Computed values

We ran PBEsol+D3 on Cd$_{3}$BeTeS$_{3}$ (space group R3m, rhombohedral) (remark: doubtful) and found that its orientationally averaged effective hole mass (harmonic average) is 0.427 m_0.
We ran r²SCAN on OsNaO$_{3}$ (space group R-3c, rhombohedral) and found that its formation enthalpy is -1.43 eV per atom.
We ran HSEsol on Mn2Co4In3Ga3 (space group I4/mmm) and found that its DOS within ~0.4 eV of E$_{F}$ is 0.362 states/eV per atom, its electron spin polarization in an energy window around E$_{F}$ is -46.06 % and its largest local magnetic moment (spin contribution) is 4.287 μB.
When ZnBe$_{3}$Se$_{4}$ (space group P-43m, cubic) (pressurized to 7.5 GPa) is calculated with optB88-vdW, the calculated energy gap is 2.67 eV.